When Hf on the Zr sublattice at the 180° domain boundary on (110) in polar orthorhombic Hf$_{0.5}$Zr$_{0.5}$O$_{2}$ (Pca2_1, No. 29) (with the tetragonal pattern reversed and the polar layers in register, cations ordered in planes that alternate along c, charge 0, defect at (0.5, 0, 0.5) of the non-polar parent's cell, one defect per 74 Å² of wall) is calculated with PBEsol on r²SCAN+rVV10 geometries (remark: not checked against measurements), the binding energy to the wall (positive if they attract) is 0.006 eV and the size of its energy difference between the two domains is 0.000 eV.